We ran HISS on interstitial Fe in α-Al2O3 in R-3c (net spin 2 μB at charge +2 and 3 μB at charge +1, in a metastable form at charge +2) (remark: a lower electronic state was found; such barriers missed their lab check, and real ones can be far lower) and found that its height of the crossing point above the initial-state minimum in the configuration coordinate diagram, electron capture at q = +2 is 1.46 eV, its electron capture barrier from Marcus theory (initial charge state +2) is 1.51 eV and its non-radiative hole-capture barrier by Marcus theory, starting from charge state +1 is 1.60 eV. We ran LDA on monoclinic HfO$_{2}$ (P21/c) (in-plane lattice fixed to the polar phase's (101) plane at +3% biaxial strain, most stable orientation of this phase) (remark: not checked against measurements) and found that its total energy relative to the ferroelectric orthorhombic (Pca2_1) film is -58.5 meV per formula unit. We ran r²SCAN with HSE06 band edges on interstitial Ag in MgAl2O4 spinel in Fd-3m (remark: a lower state may be missing; less sure for a partly filled d or f shell; a charge may not be stable; an unsure finite-size correction; the carriers may be the host's own; the host's gap may be too narrow) and found that its trap level E$_{t}$ − E$_{v}$ (4+/3+) is 0.07 eV and its trap depth E$_{c}$ − E$_{t}$ (4+/3+) is 7.11 eV. When a free-standing (001) slab of polar orthorhombic (Pca21) ZrO$_{2}$ with 6 cation layers (c polar, 53 Å² 1×2 cell, 2 × (OH⁻ on the P+ surface, H⁺ on the P− surface), 1 Mg replacing Zr in the outermost cation layer at P−, 1 oxygen vacancy per cell) is calculated with LDA on r²SCAN+rVV10 geometries (remark: not checked against measurements), the E$_{sol}$, Mg from rock-salt MgO, monoclinic ZrO$_{2}$ given off is -0.126 eV per Mg. We ran r²SCAN+rVV10 on one Ar atom in amorphous Ta3N5 (at one cell's lowest site, centred 0.3 Å from the nearest atom of the undisturbed glass, closest contact Ar to Ta 2.81 Å, at rest) (remark: a learned potential made the glass; bonds of the glass change) and found that its highest harmonic frequency of the guest (host atoms fixed) is 190 1/cm, its 2nd largest harmonic wavenumber of the guest species with the host immobilized is 170 1/cm and its 3rd highest harmonic frequency of the guest (host atoms fixed) is 120 1/cm. We ran a mean-field microkinetic model on r²SCAN+rVV10//rev-vdW-DF2 (worse than guessing on published processes) on thermal-mode ALD of Ni₂Al₃, step 1 NiCl₂, step 2 AlCl₃, step 3 H₂, on the Al-terminated Ni₂Al₃(101̄1) growth surface (doses: 10 Pa for 2 s then 100 Pa for 10 s then 100 Pa for 10 s, with 5 s purges) (remark: this model missed its lab check; growth may be false or begin too cold, as the functionals may put it too far downhill; growth from the precursor alone may be false; no growth of Ni2Al3) and found that its net Al growth per cycle at 100 °C is 0.00 atoms/nm², its net Ni growth per cycle at 100 °C is 0.00 atoms/nm², its net Al growth per cycle at 300 °C is 0.00 atoms/nm², its net Ni growth per cycle at 300 °C is 0.022 atoms/nm², its net Al growth per cycle at 400 °C is 0.00 atoms/nm² and its net Ni growth per cycle at 400 °C is 0.11 atoms/nm². We ran LDA on rocksalt-structured AlN with 8.33% of its cation sites taken by Be and 8.33% by Zr (zero pressure, one Al$_{40}$Be$_{4}$Zr$_{4}$N$_{48}$ SQS) (remark: the same calculation in r2SCAN+rVV10 missed its lab check) and found that its energy referenced to the wurtzite polymorph is 172.5 meV per formula unit. We ran r²SCAN-D4/SMD//B3LYP-D4 with 12 explicit outer waters on the aqueous equilibrium [Au(NH2OH)(H2O)]⁺ ⇌ [Au(NH2OH)(OH)] + H⁺ (ligand, in any protonation state: hydroxylamine) (remark: the same calculation in ωB97M-V/SMD missed its lab check; the method's mean absolute error on like measurements is 2.6 log units) and found that its dissociation constant (pKa, 25 °C) is 4.8. We ran PBEsol on an atomic I adsorbate on the (0001)-oriented surface of ruthenium metal in P6$_{3}$/mmc (unreconstructed, with the B step (close-packed, with a triangular microfacet), on the vicinal (01-19) surface with terraces 10.5 Å wide on average, between A and B steps in turn, one I per 8.1 Å of step, with I at the step, bonded to 1 Ru of the step's edge and 1 Ru of the terrace) and found that its height relative to the unrelaxed step edge is 0.47 Å, its lateral offset from the unrelaxed step edge toward the lower terrace is 2.50 Å and its shortest I-Ru interatomic distance is 2.66 Å. When the recoil ejection of H2S from the surface of zinc-blende ZnS(110), with one H2S for each top Zn, a third of them split into SH and H (outward momentum normal to the surface imparted to the entire H$_{2}$S moiety, attached via 1 S–Zn bond with its S lying 0.76 Å beneath the topmost atom, 1.22 nm² simulation cell, 0 K) is calculated with PBEsol on r²SCAN geometries (remark: not checked against measurements), the energy cost of removing a neutral H$_{2}$S group with both fragment and surface held rigid is 1.02 eV. We ran TASK on a Ga vacancy near the interface of pseudomorphic In0.5Ga0.5As on InP(001) (2.3 Å into the In0.5Ga0.5As from interface 1, at a site bonded to 4 As) (remark: one site in one model; the same calculation in HSE06 missed its lab check) and found that its E(-2/-3) − E$_{V}$, with E$_{V}$ of In$_{0.5}$Ga$_{0.5}$As is 0.54 eV. We ran r²SCAN on an added hydrogen atom in amorphous W$_{64}$B$_{20}$N$_{16}$ (ensemble average over cells, no zero-point contribution) (remark: not checked against measurements; for H in metallic glasses such barriers are mostly above the measured ones; a learned potential made the glass) and found that its per-atom activation energy of the permeation coefficient with H$_{2}$ gas as the reference state is 0.90 eV and its E$_{a}$ for diffusion is 0.97 eV.